Simulation summary

Calculations on interstitial Fe in quartz (SiO2) (#154) (charge +1, spin 3/2, about C2 symmetry, nucleus: O with 2 Si at 1.65 Å and 1 Fe at 2.11 Å, 2.11 Å from the atom with the most spin, mean of 2 alike) with DD-PBE0 on HSE06 geometries yield a ¹⁷O A_iso of -6.18 MHz, an electron–nuclear dipolar coupling constant T for ¹⁷O (A∥ = A_iso + 2T) of -1.18 MHz, an e²qQ/h for ¹⁷O of -5.15 MHz and an atomic spin population (Voronoi partitioning) of 0.026 electrons.